1. reaction cyclo[CCCHCHCH]* → CCHCHCHC* on Sc/Si-terminated ScSi(010) (axes c < a < b): harmonic transition-state theory on rev-vdW-DF2 (remark: this method missed its lab check on barriers) log10 of the forward rate constant in s⁻¹ (200 °C) 2.8, log10 of the forward rate constant in s⁻¹ (300 °C) 4.6, log10 of the forward rate constant in s⁻¹ (400 °C) 5.9, log10 of the backward rate constant in s⁻¹ (300 °C) 8.9
2. amorphous WO3 with 4.1 OH/nm² (model of the native oxide on W), reaction O-[C3H9Si]* + Ru(EtCp)2 → O-Ru(EtCp)* + [C3H9Si]EtCp (Ru(EtCp)2 = bis(ethylcyclopentadienyl)ruthenium) at a full inhibitor layer of (dimethylamino)trimethylsilane (bound by SiMe3(NMe2) + H* → SiC3H9* + C2H7N; 2.7 per nm²), less one molecule per cell,, simulation cell cross-section 1.46 nm²: rev-vdW-DF2//r²SCAN+rVV10 (remark: not checked against measurements; from a constrained structure, not a true saddle; one patch of a glass that a learned potential made) transition-state energy (relative to the separated reactants) 4.84 eV, activation barrier (from the adsorbed state) 5.64 eV
3. Al(N(CH3)2)(C2H5)2 adspecies on the Al-terminated (110) surface of Al3Ta: RPBE//rev-vdW-DF2 (remark: the same calculation in rev-vdW-DF2 missed its lab check; some starts fell apart, so it may be short-lived) adsorption energy (negative if bound) -0.55 eV, formation energy (against Al(s), CH4(g), NH3(g) and H2(g)) 4.78 eV
4. low-density amorphous structure of InGaZnO4 at 5.53 grams per cubic centimetre, O atom (of a hydroxyl; neighbours Ga at 1.84 Å (which has 5 O), Zn at 1.95 Å (4 O); H at 0.962 Å; 0.96 Å from the defect) at interstitial H (charge -1; as a hydroxyl; nearest metals Ga at 2.4 Å, Zn at 2.5 Å, Ga at 2.7 Å, In at 2.9 Å and Zn at 3.0 Å): r²SCAN (remark: such values missed their lab check; a learned potential made the glass; metals trap two of the electrons, and in HSE06 such forms are almost never as stable as charge +1; includes a lasting rearrangement of the glass; the sign means little, as η is near 1) quadrupole coupling C_Q of ¹⁷O -6.95 MHz, field-gradient asymmetry η 0.86
5. gaseous GaH3(NMe3), name: trihydrido(trimethylamine)gallium: ωB97M-V without VV10//ωB97X-D3(BJ) dipole moment 4.73 D
6. gas-phase reaction AsH3 → AsH2 + H: CCSD(T)//PBE0-D3(BJ) bond dissociation enthalpy at 298 K 309.7 kJ/mol
7. butanal adsorbed on hydroxylated monoclinic HfO2(-111), with 2.3 terminal OH and 2.3 bridging OH per nm², not dissociated, surface concentration 0.76E14 cm-2: HSE06-D3//r²SCAN+rVV10 (remark: not checked against measurements; a bond of the surface opens) adsorption energy (negative if bound) -1.58 eV
8. H interstitial in a stack of amorphous Al2O3 between two TiN(001) electrodes, 1.1 Å from the terminating plane of the electrode at interface 1, density per area 8.6×10¹³ cm⁻²: HSE06 (remark: one site in one model; not checked against measurements) formation energy at the electrode's Fermi level (against H2 molecules) 0.86 eV